We ran r2SCAN on Gd₂C (digadolinium carbide) (space group Fd-3m) and found that its formation energy from the elements is -0.35 eV atom⁻¹.
When UMoB4 (space group Cmmm) is calculated with PBEsol (remark: the magnetic order is undecided), the largest atom-resolved magnetic moment is 0.15 Bohr magnetons, the magnetization is 0.04 T, the spin polarization ratio at the Fermi energy (absolute value) is 3 % and the FM stabilisation energy against the most favourable competing order is 0.0 meV per magnetic atom.